| compound | space group | case | method | remark | result |
|---|---|---|---|---|---|
| Pt(111) with 0.9 Br per nm² on its terrace | - | etch step *PtBr + *Br → PtBr2(g) (the Pt is an adatom, and takes Br from the terrace), 1.07 nm² cell | r2SCAN+rVV10 | its electronic state is in doubt | zero-point vibrational energy correction to the activation barrier -0.01 eV |
| gas-phase dissociative electron attachment e⁻ + GaMe2(NMe2) → GaMe2 + NMe2⁻ | - | - | B2GP-PLYP-D3(BJ)//ωB97X-D3(BJ) | not checked against measurements | reaction threshold energy from thermochemistry at 0 K 3.02 eV |
| bare Mo(110) slab | - | C atom (bonded to H and 2 C, and to 3 Mo of the surface; one of 2 alike) of intact adsorbed MgCp2, coverage 0.89 × 10¹⁴ cm⁻² | r2SCAN+rVV10 | partly dissociated, with a bond stretched by over 18% | C–H bond length 1.14 Å; interatomic distance between bonded C atoms 1.48 Å; distance from C to the nearest surface Mo atom 2.34 Å; maximum C–Mo bond distance to the substrate 2.53 Å; height above the topmost non-hydrogen atom of the adsorbate-free surface 1.9 Å |
| gas-phase dissociative electron attachment e⁻ + InMe(OMe) → InMe⁻ + OCH3 | - | - | PBE0-D3(BJ)//ωB97X-D3(BJ) | not checked against measurements | reaction threshold energy from thermochemistry at 0 K 1.54 eV |
| a-Al₂O₃ (7.2 OH/nm²) | - | reaction C6H13S* + H* → HexSH at a full inhibitor layer of hexanethiol (bound by HexSH + OH* → C6H13S* + H2O; 4.5 per nm²), slab cell with a surface area of 1.11 nm² | transition-state theory on optB88-vdW//r2SCAN+rVV10 | r2SCAN+rVV10 missed its lab check on layers' densities and losses; one patch of a glass that a learned potential made; the slab has a lower form | Arrhenius activation energy of the forward reaction at 250 °C 1.02 eV; base-10 logarithm of the forward rate constant in s⁻¹ at 250 °C 3.6; log10(k_−1/s⁻¹) for the reverse step at 250 °C 5.7; Ea for desorption of the gaseous product (Arrhenius, 250 °C) 1.78 eV; decadic logarithm of the rate constant for release of the gaseous product from the surface in s⁻¹ at 250 °C 2.2 |
| B2 ScCd | Pm-3m | r2SCAN structure | r2SCAN + SOC | - | ρ₀ × λ, isotropic constant electron mean free path 11.9 ×10⁻¹⁶ Ω m² |
| La₃Ni₂B₂N₃ | I4/mmm | after r2SCAN structural relaxation | HSE06 + Boltzmann transport with a constant mean free path | not checked against measurements | relative resistivity change in a transverse magnetic field (orbital effect, averaged over three axes, B times mean free path of 100 T nm) 2.2 %; relative resistivity change in a transverse magnetic field (orbital effect, averaged over three axes, B times mean free path of 1000 T nm) 59 %; orbital LMR at B × MFP = 100 T nm (mean of three axes) 1.2 %; orbital LMR at B × MFP = 1000 T nm (mean of three axes) 21 % |
| bismuth-doped 4H-SiC (P6_3mc) with [Bi_Si] = 7.6×10²⁰ cm⁻³ (1.56% of that sublattice) | - | neutral dopant in a periodic supercell, quasi-cubic site with 4 C neighbors, undoped r2SCAN lattice parameters, 3m site symmetry, without SOC | HSE06 on r2SCAN geometries | not checked against measurements; another form is close in energy, and other methods may prefer it | v_doped/v_undoped (conduction band velocity, supercell folding corrected, at the filling level for one electron per dopant) 0.98; fraction of spectral weight remaining in the unfolded conduction band at the one-electron-per-dopant filling level 92 %; projection of the conduction band onto Bi atoms at the Fermi energy for one electron per dopant atom 5.8 %; contribution of the replaced host atom to the conduction band before doping, at the Fermi level for one electron per dopant 1.0 % |
| β-Si3N4(0001) with 6.0 F and 6.0 NH per nm² | - | recoil ejection of NH from the surface, kick 50° from the outward normal at a random open azimuth to the group NH as a whole, which has 2 N-Si bonds to the surface and whose N lies 1.32 Å below the highest atom, 1.50 nm² cell at 0 K, one trajectory after a recoil of 11.63 eV | r2SCAN molecular dynamics | - | magnetic moment enclosed by the atom-centred spheres of the NH at a simulation time of 106.51 fs 1.26 μB |
| InGaZnO4 | P2/m | Li on Zn's site next to Si on Ga's site, with its cations ordered, in its lowest form at each charge | HSE06 | not checked against measurements | lowest principal elastic dipole moment at charge 0 (positive sign: defect expands the lattice) -9.2 eV; P2 (q = 0), elastic dipole tensor eigenvalue with P1 ≤ P2 ≤ P3 (positive for expansion) -5.3 eV; elastic dipole tensor, max. principal value (q = 0, > 0 for expansion) -2.8 eV |
| SiH2(NHtBu)2 adsorbed on amorphous SiO2 with 4.1 OH per nm² | - | non-dissociative adsorption, θ = 0.69 nm⁻² | r2SCAN+rVV10 | this method missed its lab check; one small patch, and a learned potential made the glass; the surface is metastable, as it has a lower form | binding energy to the surface (negative if bound) -1.23 eV |
| reaction of adsorbed cyclo[CCH(O)CH₂CH₂CCHCHCH] with adsorbed O to adsorbed cyclo[C(O)CCHCHCHCCH₂CH₂] and OH on Rh(211) | - | - | rev-vdW-DF2 | this method missed its lab check | barrier height from the separately adsorbed reactants 1.16 eV |
| diamond-cubic Ge | Fd-3m | V on Ge's site, charge -1, 2 unpaired electrons, no free-carrier scattering | r2SCAN + T-matrix and Boltzmann transport | this method missed its lab check on dopants that give free carriers; leaves out scattering by the defect's spin or reorientation | κ_lat(300 K) at a defect concentration of 1×10¹⁷ cm⁻³ 60.3 W/m·K; lattice thermal conductivity (LTC) with 1 × 10^18 defects/cm^3 at T = 300 K 59.7 W/m·K; lattice thermal conductivity κl (300 K, 1e19 defects/cm³) 55.3 W/m·K; κ_latt(300 K) at a defect concentration of 1×10²⁰ cm⁻³ 38.9 W/m·K; kL (300 K, defect conc. 1e21 cm⁻³) 17.4 W/m·K |
| InP (indium monophosphide) | - | substitutional magnesium impurity at the indium site, 1×10²⁰ cm⁻³ of defects in the -1 charge state, neglecting phonon-carrier scattering | PBEsol (partly with r2SCAN force constants) + T-matrix and Boltzmann transport | the same calculation in r2SCAN missed its lab check on dopants that give free carriers; the change in the bonds probably reaches beyond the atoms calculated | average phonon-defect scattering rate at 0.5 THz due to the mass difference only 0.035 ns⁻¹; average phonon-defect scattering rate at 1 THz due to the mass difference only 0.65 ns⁻¹; average phonon-defect scattering rate at 1.5 THz due to the mass difference only 4.8 ns⁻¹; average phonon-defect scattering rate at 2 THz due to the mass difference only 26 ns⁻¹; average phonon-defect scattering rate at 3 THz due to the mass difference only 130 ns⁻¹ |
| aqueous-phase scission of the hafnium–oxygen bond in Hf(OH)₃-OHf(OH)₃ (a molecular model for HfO₂) by the F⁻ ion | - | 3 additional explicit water molecules, 1 M etchant, pathway in which the metal first binds the incoming group | ωB97M-V/SMD//B3LYP-D4 | this method missed its lab check; the metal has fewer neighbors than in many solids, so may react far more easily than its film; the metal may hold too few waters; ωB97M-V's barriers on metals are below measured ones; forms with a further bridge, which can be much lower, were left out | ΔG‡ at 25 °C (maximum rise in G from the reactants or any prior minimum) 53.2 kJ/mol; log10(k_Eyring/s⁻¹) per bond at 25 °C with 1 mol/L etchant 3.5 |
| dissociation of aqueous [Al(C₆H₅O₂)(H₂O)₄]²⁺ into [Al(C₆H₄O₂)(H₂O)₄]⁺ and H⁺ | - | ligand, in any protonation state: catecholate | DLPNO-CCSD(T)/CBS//B3LYP-D4 plus ωB97M-V/SMD solvation with no outer waters and a literature proton hydration energy | the same calculation in ωB97M-V/SMD missed its lab check; the method's mean absolute error on like measurements is 4.4 log units | pKa value at 25 °C -2.5 |
| Ti-doped polar orthorhombic Hf₀.₅Zr₀.₅O₂ (Pca2₁) with Ti on 25% of cation sites | - | cell and ions relaxed to zero stress, single Hf₁₂Zr₁₂Ti₈O₆₄ SQS cell | LDA | - | εr^S (static, mean) 30.2; static dielectric constant along the long a axis at fixed strain 26.7; ε22^S (static) 34.7; κ along the polar axis c (static, fixed strain) 29.4 |
| gaseous GaH3(thf) | - | name: trihydrido(tetrahydrofuran)gallium | r2SCAN-D4//ωB97X-D3(BJ) | not checked against measurements; the ion is at best metastable | vertical detachment energy of the anion (weakly bound fragments) 1.36 eV |
| Ag (metallic silver) | Fm-3m | Zn_Ag at the (111) intrinsic stacking fault | r2SCAN (VASP) | - | zinc Bader net charge at the nearest site to the fault plane 0.3 e; distance from Zn on the site closest to the fault plane to its nearest Ag neighbor 2.877 Å; distance of the Zn atom from its nominal position when occupying the site nearest the fault plane 0.00 Å; Bader charge of Zn far from the fault 0.3 e; distance from Zn to its nearest Ag neighbor in the bulk-like region far from the fault 2.872 Å; off-site shift Δr(Zn) at a site remote from the fault 0.00 Å |
| gaseous AlC6H16NO in the saturated vapor over solid Al2(C4H10NO)2(Me)4 (C4H10NO has SMILES CNCCC[O-]) | - | molecular solid, P21/c, 2 f.u. per primitive cell | PBE0-D4//rev-vdW-DF2 | the same calculation in rev-vdW-DF2 missed its lab check on differences between like compounds; melting and decomposition are ignored; this method overstates metal-organics' vapor pressures, on average over tenfold | mole fraction in the saturated vapor at a total pressure of 1 Torr 0.36 |
| Fe + Ni system (two neutral atoms in free space) | - | lowest state identified, spin-unrestricted SCF | scalar-relativistic MP2 | unlike r2SCAN's | N↑ − N↓ at 1.3 Å separation 2; N↑ − N↓ at 2 Å separation 6 |
| In_6 on clean TiN(100) | - | most favorable lying-down configuration | r2SCAN+rVV10 | - | minimum In-In interatomic distance in the cluster 3.05 Å; shortest distance to a surface N atom 2.36 Å; Bader charge transfer from the cluster to the support (positive when the cluster loses electrons) 0.27 e; total Hirshfeld spin moment of the cluster 0.0 μB; energy to detach the cluster from the support with its shape held frozen (positive if bound) 7.21 eV |
| monoclinic hafnium(IV) oxide | P2₁/c | defect pair of a substitutional sulfur impurity at the oxygen site and a substitutional indium impurity at the hafnium site, charge +3, at a 4-fold site of O, C1 symmetry, local vibrational mode: the highest of 2, mainly a stretch of O-S | RPBE at r2SCAN's lattice | its lab check passed, but had no case like this; may lie within the host's longitudinal optical band | harmonic wavenumber 836 cm-1 |
| first intermediate in the aqueous cleavage of the Ga-O bond of Ga(OH)2(H2O)-OSi(OH)3 (a cluster model of a silicate of Ga) by HF with H3O⁺ | - | 3 further explicit waters, etchant at 1 mol/L, its parts already together, a path on which the metal first binds the new group; at this point: with the bond whole and a new group other than water on the metal | ωB97M-V/SMD//B3LYP-D4 | - | WBI of the Ga–O bond to the leaving group 0.62; IAO atomic charge at the Ga centre 1.42 e; net atomic charge of the leaving O from IAO population analysis -1.02 e; WBI(Ga–F, new bond) 0.58 |
| amorphous In-Ga-Zn oxide (In:Ga:Zn = 1:1:4) | - | O atom (bonded to 1 In and 2 Ga; 3.72 Å from the defect) at interstitial H (charge +1; as a hydroxyl; nearest metals Zn at 2.5 Å, In at 2.6 Å, Ga at 2.7 Å, In at 2.8 Å and Zn at 2.9 Å) | LAK on r2SCAN geometries | such values missed their lab check; a learned potential made the glass | ¹⁷O quadrupolar coupling constant C_Q 4.17 MHz |
| CH₃CHCHC(CH₃)O adsorbed on the Al-terminated RuAl(100) surface | - | - | r2SCAN+rVV10//rev-vdW-DF2 | the same calculation in rev-vdW-DF2 missed its lab check | ΔE_ads (negative for stable adsorption) -2.69 eV; energy of formation from CH₄(g), H₂O(g) and H₂(g) 3.39 eV |
| first intermediate of Si-N bond cleavage by HF₂⁻ in the silicon nitride cluster model SiF₃-NHSiH₃ in aqueous solution | - | 3 further explicit waters, etchant at 1 mol/L, associative path; at this point: adduct | B3LYP-D4/C-PCM | - | internuclear distance of the scissile Si–N bond to the leaving group 1.729 Å |
| vacancy-compensated Sc-doped Pca2₁ HfO₂, Sc on 12.5% of cation sites and vacancies on 3.12% of O sites | - | ε_biax = +2%, (001) film, one Hf₂₈Sc₄O₆₂ SQS, monodomain, axes: 1 long, 3 along P (P = 0 in fluorite) | PBEsol | not checked against measurements | stiffness coefficient C11 257 GPa; stiffness coefficient C22 343 GPa; stiffness coefficient C33 339 GPa; stiffness coefficient C23 104 GPa; stiffness coefficient C13 76 GPa; stiffness coefficient C12 78 GPa |
| C₂H₅* → C₂H₄* + H* on Si/Ti-terminated Ti₅Si₃(0001) | - | - | RPBE//rev-vdW-DF2 | not checked against measurements; its magnetic state may differ from rev-vdW-DF2's; the program warned about an electronic state | energy of reaction with all species adsorbed separately -0.59 eV |
| shorted thin-film capacitor of wurtzite-structured Al₀.₆₇Sc₀.₃₃N(0001) with Ti-terminated TiN(111) as top and bottom electrodes | - | 8 cation planes thick, ordered alloy with zigzag chains of the rarer cation, rock-salt TiN strained to fit the film, abrupt single-domain model, with 1/3 N removed for each outermost cation at its top interface, polarized toward the top interface | r2SCAN+rVV10 | the same calculation in HSE06 missed its lab check; the electrode is strained by up to 5.6% | n-type Schottky barrier with polarisation pointing away from the interface 0.62 eV; n-type SBH (polarization into the interface) 0.61 eV; depth of the valence-band maximum below the electrode Fermi level (P away from the interface) 2.67 eV; Φp (P pointing toward the interface) 2.68 eV |
| Cr adatom on a freestanding 2H-MoTe₂ monolayer | - | - | r2SCAN+rVV10 | the same atoms are lower as another defect; such values missed their lab check | E(+1/0) - E_VBM 0.61 eV; E_CBM - E(+1/0) 0.57 eV; position of the +1/0 defect transition level relative to E_vac -4.47 eV |
| O₂ molecule at an interstitial site in amorphous InGaZnO with an In:Ga:Zn ratio of 1:3:6 | - | cavity-adjacent site, triplet η¹-O₂ on Zn when q = 0, r(Zn–O) = 2.32 Å, terminal O not metal-coordinated | DD-PBE0 | a learned potential made the glass; not checked against measurements, and a related check on crystals missed; one site in one model; includes a lasting rearrangement of the glass | E_CBM - E(0/−2) 1.40 eV; E_CBM - E(−1/−2) 1.15 eV |